Calculated properties

[SevenNet-l3i5 (machine-learned potential)] RbLi₂AsCl₆ (space group R3̄, #148) (remark: without LO-TO splitting): top zone-centre optical mode = 311 cm-1
[SevenNet-0 (machine-learned potential)] Sc₂FeAg (space group P4/mmm, #123) (remark: without LO-TO splitting): top zone-centre optical mode = 250 cm-1
[PBEsol] MoCo₅Al₂ (space group R3̄m, #166) (remark: doubtful; without LO-TO splitting): top zone-centre optical mode = 349 cm-1
[MACE-MPA-0 (machine-learned potential)] Cd₂LuSbO₆ (space group C2/m, #12) (remark: without LO-TO splitting): top zone-centre optical mode = 693 cm-1
[PET-OMat-S (machine-learned potential)] Tl2MnF5 (space group P4/mmm) (remark: without LO-TO splitting): top zone-centre optical mode = 530 cm-1
[PET-OMat-S (machine-learned potential)] K4NiO4 (space group C2/m) (remark: without LO-TO splitting): top zone-centre optical mode = 584 cm-1
[PET-OMat-S (machine-learned potential)] Sc₅NiAg₄ (space group P4/mmm, #123) (remark: without LO-TO splitting): top zone-centre optical mode = 242 cm-1
[PET-OMat-S (machine-learned potential)] Fe₂Co₂Ga (space group R3̄m, #166) (remark: without LO-TO splitting): top zone-centre optical mode = 262 cm-1